First-principles data

| Compound | Symmetry | Case | Functional | Remark | Result |
|---|---|---|---|---|---|
| PtSi | Pnma | randomly placed Pt atoms on Si sites, 12.0 per 100 lattice sites, or 24% of the Si sites | r²SCAN on PBEsol geometries | the perfect host distorts too; the lattice partly rebuilt itself on relaxing; a cell changed shape, which a film might not allow | N(EF) 0.35 states/(eV atom) |
| tetragonal Re2Al | I4/mmm | antisite mixing between the sublattices, long-range order parameter S = -0.01, with 1 fully ordered and 0 fully disordered | GGA-PBEsol | a cell changed shape, which a film might not allow | N(EF) 0.56 states/(eV atom); ΔE per atom with respect to the ideal crystal 0.251 eV per atom |
| cubic Nb (niobium metal) | Im-3m | freestanding 2.99 nm thick membrane with (100) surface orientation, made, 18 monolayers | PBEsol on rescaled r²SCAN geometries | - | N(EF) 1.29 states/(eV atom) |
| hexagonal VSi2 (vanadium disilicide) | P6_222 | random distribution of interstitial oxygen, 3.2 for every 100 atomic sites of the perfect crystal | GGA-PBEsol | the interstitials may not be on their most stable site | N(EF) 0.57 states/(eV atom) |